Computed values

According to CCSD(T)//ωB97X-D3(BJ), the gas-phase dissociation CuCp(NH3) → CuCp + NH3 (remark: not checked against measurements) has a bond dissociation energy D_0 of 1.60 eV.
At the PBE0-D3(BJ)//ωB97X-D3(BJ) level, the gas-phase dissociation MnCp(CO)(N2) → MnCp(N2) + CO (remark: not checked against measurements; a ground state's spin is unsure) shows a bond dissociation energy D_0 of 1.04 eV.